Simulation summary

orthorhombic Ti$_2$Co$_2$SiGe [Pmc2$_1$], Pmc21 order with 25% unlike pairs | r²SCAN | N(E) within ~0.4 eV of E$_F$: 0.707 states/eV per atom
orthorhombic Lu$_2$CuN$_3$ [Immm] | SevenNet-0 (machine-learned potential) | frequency of the lowest Γ-point optical mode (negative values denote imaginary frequencies): 101.3 cm-1